Computed values

Compound & Space group & Case & Theory & Remark & Result \\
\hline
the reaction HCl* → Cl* + H* on Al-terminated Al3Ta(110) & - & - & harmonic transition-state theory on RPBE//rev-vdW-DF2 & a lower minimum than the products' lies just after the saddle & log10 of the backward rate constant in s⁻¹ (300 °C, per site at unit coverages) 1.8 \\
amorphous SiO2 with 4.1 OH per nm² & - & dichlorobis(cyclopentadienyl)hafnium adsorbed, 1.45 nm² cell & optB88-vdW//r2SCAN+rVV10 & not checked against measurements; one patch of a glass that a learned potential made; the reference surface relaxed to a lower form; the slab has a lower form & molecular adsorption energy (negative if bound) -1.56 eV \\
SiO2 on Si(001) (model 2) & - & regular Si-Si bond with added Cl (charge -1; 1.1 Å into the Si from the interface; nearest its centre are Si at 0.6 Å, O at 1.0 Å and O at 1.7 Å) in a stack & PBEsol on HSE06 geometries & atoms' shifts narrowly missed their lab check; one small model of the interface; the passivant doesn't stay bonded at the defect & initial-state O 1s binding-energy shift caused by the defect (one atom 6.3 Å from the defect's centre) -0.47 eV \\
gas-phase dissociation AsH2(OEt) → AsH(OEt) + H & - & - & PBE0-D3(BJ)//ωB97X-D3(BJ) & not checked against measurements & bond dissociation energy at 0 K 2.88 eV \\
polar Pca2₁ ZrO$_2$ containing Sc on 6.25% of cation sites together with compensating O-site vacancies on 1.56% of O sites & - & (111) thin film under +3% biaxial strain, one quasirandom Zr$_{30}$Sc$_2$O$_{63}$ supercell & LDA & not checked against measurements & mean static permittivity (at fixed strain) 35.9; static permittivity normal to the film (at fixed strain) 40.4; mean optical permittivity 5.42; static permittivity along the long axis a (at fixed strain) 22.7; static permittivity along b (at fixed strain) 35.2; static permittivity along the polar axis c (at fixed strain) 49.8 \\
reaction Ni(EtCp)2(g) + 2 SiH4(g) → NiSi2(s) + 2 cyclo[C(CCH2)CHCHCHCH](g) + 7 H2(g) & - & - & r2SCAN+rVV10//rev-vdW-DF2 & this method missed its lab check, putting depositions too far uphill & electronic reaction energy 4.77 eV; reaction free energy with each gas at 1 bar (200 °C) 0.30 eV; reaction free energy with each gas at 1 bar (300 °C) -0.44 eV; reaction free energy with each gas at 1 bar (400 °C) -1.21 eV \\
a-InGaZnO (In:Ga:Zn = 2:1:1) & - & In atom (neighbours O at 2.11, 2.14, 2.17, 2.23, 2.24 and 2.33 Å; nearest metal Ga at 3.21 Å; 4.48 Å from the defect) at an O vacancy (charge +1; the missing O was bonded to 3 In and 1 Ga; nearest metals In at 1.9 Å, Ga at 2.2 Å, In at 2.7 Å, In at 3.4 Å and In at 3.6 Å) & r2SCAN & not checked against measurements; a learned potential made the glass; this method's Ga and In couplings were 30 to 70% too small in two measured radicals; the isotropic part lacks core polarization; this form is never the stable one in HSE06 & isotropic ¹¹⁵In hyperfine coupling 42.7 MHz; principal ¹¹⁵In hyperfine value (smallest in size) 41.0 MHz; principal ¹¹⁵In hyperfine value (middle in size) 41.6 MHz; principal ¹¹⁵In hyperfine value (largest in size) 45.5 MHz \\
Ruddlesden-Popper phase Sr$_4$Ti$_3$O$_{10}$ & - & (001) film at -3% biaxial strain, space group Cmce, the ideal Ruddlesden-Popper cell's axes a ≤ b & r2SCAN+rVV10 & not checked against measurements; the Ruddlesden-Popper cell can't hold tilts that may lower it & lattice constant a 3.777 Å; lattice constant b 3.777 Å; lattice constant c 28.816 Å; volume per formula unit 205.49 Å³; mean bond angle at the anions that join octahedra 169.1 degrees \\
anatase TiO2 & - & (100) film at -3% biaxial strain, space group Imma, the ideal anatase cell's axes, single domain at 0 K and fixed strain & PBEsol & the same calculation in r2SCAN+rVV10 missed its lab check; its symmetry isn't settled & permittivity between fields of ±1 MV/cm (normal to the film) 113; polarization induced by 1 MV/cm (normal to the film) 9.89 μC/cm²; energy density stored at 1 MV/cm (normal to the film) 4.74 J/cm³ \\
bare Cu(111) substrate & - & ordered monolayer of the carboxylic acid C5H10O2 (R-COOH → RCOO* + ½ H2, R = butyl), surface density 5.21 molecules per nm², 2 in each cell & BEEF-vdW on rev-vdW-DF2 geometries & not checked against measurements & reaction energy per molecule (from the uncoated surface and the gas, negative if favourable) -0.54 eV; work function of the uncoated surface 4.99 eV \\
the reaction BHBr* → BH* + Br* on W(110) & - & - & harmonic transition-state theory on optB88-vdW//rev-vdW-DF2 & the same calculation in rev-vdW-DF2 missed its lab check on barriers & log10 of the forward rate constant in s⁻¹ (200 °C) 10.3; log10 of the forward rate constant in s⁻¹ (300 °C) 10.7; log10 of the forward rate constant in s⁻¹ (400 °C) 11.0; log10 of the backward rate constant in s⁻¹ (300 °C, per site at unit coverages) 2.7 \\
CaCu$_2$Si$_2$ (calcium copper silicide) & I4/mmm & r2SCAN lattice parameters and atomic positions & PBEsol + Boltzmann transport with a constant mean free path & the same calculation in r2SCAN missed its lab check & apparent carrier density from the size of the mean Hall coefficient at 295 K 8.40 ×10²² cm⁻³; Hall mobility at 295 K per nm of mean free path 0.611 cm²/(V s) \\